Calculated properties

We ran r2SCAN+rVV10 on a bilayer with W0.5Mo0.5Se2 on top of WTeSe and found that its binding energy is 17.5 meV/Å², its spacing is 3.54 Å and its interface dipole is -0.00535 eV.